According to r2SCAN, the Al5Ti (010) surface (#12) (17.1 Å slab) has a DOS near EF (about ±0.2 eV) of 0.527 states/eV per atom.

According to r2SCAN, the Sn4Ru (110) surface (#68) (5.5 Å slab) has a DOS near EF (about ±0.2 eV) of 0.586 states/eV per atom.

At the LDA level, the Ni4CaSb2 (100) surface (#140) (7.6 Å slab) shows a DOS near EF (about ±0.2 eV) of 0.817 states/eV per atom.

At the HISS level, the Pd8BaP2 (001) surface (#12) (22.5 Å slab) shows a computed E_gap of 0.00 eV.

At the MACE-MPA-0 (machine-learned potential) level, Al8Rh2Eu2SiGe3 (#107) shows a cell volume per atom of 18.6 Å^3/atom.

At the HSE06 level, a neutral B-on-Ga antisite (BGa) (site 1 of 3) in GaBAs2 (#156) (48-atom simulation cell, with respect to the elemental phases) (remark: doubtful: it includes the strain energy of another functional's geometry) shows a formation energy E_f of 0.59 eV.

At the PBEsol level, VTi3C3 (#63) (remark: without LO-TO splitting) shows an ω_max(Γ) of 706 cm^-1.

According to PBEsol, SrAu2In (P63/mmc) (remark: without LO-TO splitting) has an ω_max(Γ) of 139 cm^-1.

At the MACE-MPA-0 (machine-learned potential) level, WV2ZrC2 (#51) shows a cell volume per atom of 12.5 Å^3/atom.

According to HSE12s, neutral H in an interstitial position (H_i) in Rh2RuTa (#123) (simulation box of 32 atoms) has a DOS near EF (about ±0.4 eV) of 0.429 states/eV per atom.

At the rev-vdW-DF2 level, the RuMoV (101) surface (#129) (11.5 Å slab) shows a vacuum work function of 4.25 eV.

At the PBEsol level, a sheet of Pt3SnS8 shows an ionisation energy of 6.13 eV.

At the optB88-vdW level, a substitutional Pd impurity at the Ta site (PdTa) in ditantalum silicide (#140) (substitution level 1/16) (remark: doubtful: it includes the strain energy of another functional's geometry) shows a substitution energy of 0.68 eV.

According to r2SCAN, the NiMgSi (100) surface (#129) (3.8 Å slab) has a DOS near EF (about ±0.2 eV) of 0.578 states/eV per atom.

At the HSE06 level, the Cd5S3Te2 (11-20) surface (#160) (8.6 Å slab) shows an electron affinity (EA) of 3.85 eV.

At the PBEsol level, In substituting for Sn (site 6 of 7) in Sn7Ge2Si5 (Imm2) (1 in 14) (remark: doubtful: it relaxed to a cell whose proportions differ from the given one's by over 8%) shows a DOS near EF (about ±0.4 eV) of 0.153 states/eV per atom.

According to r2SCAN, Te substituting for B in Ga3BAs4 (P1) (1 in 4) has an a-axis length of 3.994 Å, a b lattice parameter of 6.704 Å, a unit-cell edge length c of 6.763 Å, an average bond length at the dopant site (4 nearest neighbors) of 2.772 Å and a volume change per atom of 4.833 %.

According to r2SCAN, a neutral Ni vacancy in Ru2CoNi2Al5 (P4/mmm) (40-atom cell) has a DOS near EF (about ±0.4 eV) of 0.451 states/eV per atom, a spin polarisation near the Fermi level of 5.43 % and a largest on-site spin moment of 0.750 μ_B.

At the PET-OMat-S (machine-learned potential) level, Ni4PtPd4Co4 (#87) shows a formation energy per atom of 0.03 eV atom⁻¹.

At the vdW-DF2 level, neutral H in an interstitial position (H_i) in GaScY6N8 (#166) (48-atom simulation cell, with respect to the elemental phases) (remark: doubtful: it includes the strain energy of another functional's geometry) shows a formation energy E_f of 0.79 eV.

At the r2SCAN level, a neutral Hf vacancy defect (VHf) in NbHf4N5 (#87) (simulation box of 30 atoms) shows a mean outward displacement of first-shell atoms from the defect site of 0.079 Å and a displacement d_max of the most displaced host atom of 0.155 Å.

At the PBEsol level, CaTiSb2 (R-3m) shows a DOS near EF (about ±0.4 eV) of 0.474 states/eV per atom.

According to GAM, a neutral In-on-Ga antisite (InGa) (site 2 of 2) in Ga2InP3 (#31) (24-atom simulation cell, with respect to the elemental phases) has a formation energy E_f of 0.69 eV.

At the PBEsol level, a (101) film of Al4Pt4Ba (slab thickness of about 8 Å, indexed in the ordered cell, Al atoms nearest the surface replaced with Zn) shows a vacuum work function of 4.35 eV.